Task: estimate the DFT-r2SCAN result for arsenic on the gallium site complexed with a substitutional boron impurity at the gallium site in zinc-blende GaAs (defect charge of +2).
Answer: QTAIM charge of a single As atom 1.3 Å away from the defect centre -0.30 e, QTAIM charge of a single As atom 2.0 Å away from the defect centre 0.06 e, average net Bader charge of 2 arsenic atoms at a distance of 2.9 Å from the defect centre -0.52 e, average net Bader charge of 2 arsenic atoms at a distance of 3.2 Å from the defect centre -0.42 e, average net Bader charge of 2 gallium atoms at a distance of 3.4 Å from the defect centre 0.66 e and QTAIM charge of a single As atom 3.9 Å away from the defect centre -0.53 e